First-principles data

Calculations on trigonal TaWC (P3m1, No. 156) with r2SCAN meta-GGA yield an electrons per atom (filled shells, Ta 5d) of 3.9, a band centre from the Fermi level (filled shells, Ta 5d) of -3.68 eV, an electrons per atom (filled shells, W 5d) of 4.8, a band centre from the Fermi level (filled shells, W 5d) of -3.66 eV, an electrons per atom (filled shells, C 2p) of 3.3 and a band centre from the Fermi level (filled shells, C 2p) of -5.83 eV.
With r²SCAN+rVV10, we obtain for C24H16Cl4I2N4O4Ru2 (P-1) a distance to the next valence band of 0.00 eV.